Calculated properties

| compound | space group | system | method | result |
|---|---|---|---|---|
| LaAuSi | P-6m2 | Y substituting for La, 1 in 8 | r2SCAN | ΔE_sub 0.19 eV |
| monoclinic ScO2(0 1 0) surface | No. 12 | 6.7 Å thick film | r2SCAN | surface energy σ 1.53 J m⁻² |
| D019 Ti3Sn | - | - | r2SCAN+SOC | near-Fermi-level density of states (DOS, window half-width ≈ 0.4 eV) 1.109 states/eV per atom |
| orthorhombic Pd2Sn | No. 62 | - | r2SCAN-L | near-Fermi-level density of states (DOS, window half-width ≈ 0.4 eV) 0.348 states/eV per atom |
| tetragonal K2MnCl4Br2(1 0 1) surface | No. 139 | 5.7 Å thick film | PBEsol+U+SOC | maximum site-projected spin moment 3.571 Bohr magnetons; max. abs. orbital moment on a single atom 0.017 Bohr magnetons |
| orthorhombic CoPt3Cu2 | No. 25 | - | PBEsol+DMFT | calculated bandgap 0.00 eV |
| tetragonal Ca2Pt4SnSi3 | No. 115 | neutral silicon monovacancy (V(Si)) (4-fold site), simulation box of 30 atoms | BLYP | near-Fermi-level density of states (DOS, window half-width ≈ 0.4 eV) 0.451 states/eV per atom |
| rhombohedral Au3In3Sn(11-20) surface | No. 148 | 8.2 Å thick film | PBEsol | electron work function 4.33 eV |